| Formula | Case | Method | Remark | Schottky barrier for electrons Φ$_{Bn}$ (P away from the contact) [eV] | Φ$_{n}$ (P pointing toward the interface) [eV] | p-type Schottky barrier with polarisation pointing away from the interface [eV] | Hole injection barrier at the electrode to which the polarization points [eV] |
|---|---|---|---|---|---|---|---|
| a shorted capacitor of wurtzite Al0.67Sc0.33N (0001) between Mo(110) electrodes | 8 cation planes thick, ordered alloy with zigzag chains of the rarer cation, bcc Mo strained to fit the film, abrupt single-domain model, with 1 N removed and 1 O added for each outermost cation at its top interface, polarized toward the top interface | TASK on r²SCAN+rVV10 geometries | the same calculation in HSE06 missed its lab check | 1.19 | 1.20 | 2.65 | 2.64 |